{"compound": "monoclinic HfO₂", "system": "Sr–Ba defect pair (Sr_Hf–Ba_Hf), charge -2, on the O site with 3 Hf at 2.04 to 2.14 Å, atom: O with 1 O at 1.48 Å, 1 Hf at 2.09 Å, 1 Ba at 2.62 Å and 1 Sr at 2.88 Å, part of the defect", "method": "r2SCAN", "ground-state q_Bader(O) [e]": -0.70}
{"compound": "monoclinic ZrO₂", "space_group": "P2₁/c", "system": "Si–Si defect pair (Si_Zr–Si_Zr), in the q = 0 charge state", "method": "r2SCAN", "net atomic charge from Bader analysis for one O atom 2.8 Å from the center of the defect [e]": -1.41, "net atomic charge from Bader analysis for one O atom 2.9 Å from the center of the defect [e]": -1.49, "net atomic charge from Bader analysis for one Zr atom 3.1 Å from the center of the defect [e]": 2.65, "net atomic charge from Bader analysis for one O atom 3.4 Å from the center of the defect [e]": -1.44, "net atomic charge from Bader analysis for one O atom 3.5 Å from the center of the defect [e]": -1.28, "net atomic charge from Bader analysis for one O atom 3.9 Å from the center of the defect [e]": -1.28}